Calculated properties

We ran r2SCAN on Hg on the In site (Hg_In) in orthorhombic InTaO₄ (space group Pnc2, no. 30) (site fraction 1/4) and found that its total spin magnetic moment of the cell is 1 Bohr magnetons and its largest on-site spin moment is 0.239 Bohr magnetons.
We ran r2SCAN on Ga on the Sn site (Ga_Sn) in hexagonal RbSnBi (space group P6₃mc, no. 186) (site fraction 1/8) (remark: doubtful: the moment doesn't fit the electron count, so bands are partly filled on this k-mesh) and found that its total spin magnetic moment of the cell is 0.778 Bohr magnetons and its largest on-site spin moment is 0.147 Bohr magnetons.
We ran PBEsol on a neutral Ti vacancy in CaTiO3 (space group Imma) (40-atom cell) (remark: doubtful: the moment doesn't fit the electron count, so bands are partly filled on this k-mesh) and found that its total spin magnetic moment of the cell is 3.778 Bohr magnetons and its largest on-site spin moment is 0.451 Bohr magnetons.
When Nb substituting for Ti in anatase TiO2 (space group I41/amd) (under -1% of biaxial strain in the (001) plane, 25% Nb) is calculated with r2SCAN (remark: doubtful), the total spin magnetic moment of the cell is 0.029 Bohr magnetons and the largest on-site spin moment is 0.014 Bohr magnetons.
We ran r2SCAN+rVV10 on a neutral missing Ca atom (v_Ca) in triclinic CaCrP₂O₇ (space group P1̄, no. 2) (44 atoms/cell) (remark: not the ground state) and found that its total spin magnetic moment of the cell is 14 Bohr magnetons and its largest on-site spin moment is 3.234 Bohr magnetons.
We ran r2SCAN on Au on the Mg site (Au_Mg) (next to 2 S and 4 Se) in tetragonal Mg₅S₄Se (space group I4/mmm, no. 139) (site fraction 1/25) (remark: doubtful: the moment doesn't fit the electron count, so bands are partly filled on this k-mesh) and found that its total spin magnetic moment of the cell is 0.778 Bohr magnetons and its largest on-site spin moment is 0.227 Bohr magnetons.
We ran r2SCAN+D3(BJ) on a neutral missing Ga atom (v_Ga) in rhombohedral In₃GaSe₄ (space group R3m, no. 160) (32 atoms/cell) (remark: doubtful) and found that its total spin magnetic moment of the cell is 1 Bohr magnetons.
When K on the Ca site (K_Ca) in tetragonal BaCaCuBiO₅ (space group P4mm, no. 99) (site fraction 1/4) is calculated with HSE06 (remark: doubtful), the total spin magnetic moment of the cell is 4.001 Bohr magnetons.
When Sb on the S site (Sb_S) (3-fold site) in tetragonal Al₂S₃ (space group I4₁md, no. 109) (site fraction 1/24) is calculated with rev-vdW-DF2, the total spin magnetic moment of the cell is 1 Bohr magnetons and the largest on-site spin moment is 0.266 Bohr magnetons.
When Ta on the Mg site (Ta_Mg) in CaIrO3-type MgGeO₃ (site fraction 1/6) is calculated with TASK, the total spin magnetic moment of the cell is 1 Bohr magnetons and the largest on-site spin moment is 0.342 Bohr magnetons.
When Ni on the B site (Ni_B) in orthorhombic Ca₂BN₂F (space group Pnma, no. 62) (site fraction 1/8) is calculated with r2SCAN+rVV10, the total spin magnetic moment of the cell is 1 Bohr magnetons and the largest on-site spin moment is 0.581 Bohr magnetons.
When a neutral missing In atom (v_In) (next to 4 As) in tetragonal In₄NAs₃ (space group P4̄m2, no. 115) (32 atoms/cell) is calculated with HSE06 (remark: doubtful), the total spin magnetic moment of the cell is 0.000 Bohr magnetons and the largest on-site spin moment is 0.000 Bohr magnetons.